Within transition-state theory on r²SCAN+rVV10 (no better than guessing on published processes), the initial uptake of methoxo(methyl)bis(methylcyclopentadienyl)hafnium after the inhibitor butanal (100 Pa; a full layer wherever it stays) on bare W(110) versus amorphous SiO2 with 4.1 OH per nm² (precursor at 10 Pa) (remark: this method missed its lab check on sticking probabilities; first steps on ideal surfaces, not a film's selectivity; one patch of a glass that a learned potential made; the reference surface relaxed to a lower form; the slab has a lower form; this approach missed its lab check on selectivity; uptake on W(110) may be too high) is found to have a log10 of the uptake selectivity for W(110) over SiO₂ (ratio of rates) at 150 °C of -20.4, a log10 of the uptake selectivity for W(110) over SiO₂ (ratio of rates) at 250 °C of -17.3 and a log10 of the uptake selectivity for W(110) over SiO₂ (ratio of rates) at 350 °C of -14.6.